First-principles data

* CHC(O)O on Ir(100): rev-vdW-DF2 (remark: this method missed its lab check) formation energy relative to CH<sub>4</sub>(g), H<sub>2</sub>O(g) and H<sub>2</sub>(g) 2.20 eV